DFT results

Formula; Space group; Theory; Magnetic moment per atom [μB per atom]
Sr2MgMoO6; #87; r2SCAN+U; 0.00